Simulation summary

According to a photodiode's simulation (drift-diffusion, with HSE06's gap and AMSET on r2SCAN's bands), trigonal In2KNaO5Zn in P3m1, #156 (wavelength: 248, thickness: 2000, diameter: 50, bias: 3, gap: HSE06, bands: semilocal) has a photodiode cut-off frequency of 6.96 GHz, a QE (λ = 248 nm) of 100 %, a bandwidth-efficiency product of 6.96 GHz and a photocurrent density at saturation of 369.3 A/cm².

At the a photodiode's simulation (drift-diffusion, with HSE06's gap and AMSET on r2SCAN's bands) level, orthorhombic AsCdGaS in Pca2_1, #29 shows a photodiode cut-off frequency of 58.01 GHz, a bandwidth-efficiency product of 54.81 GHz, a photocurrent density at saturation of 9417.3 A/cm² and a QE (λ = 530 nm) of 94 %.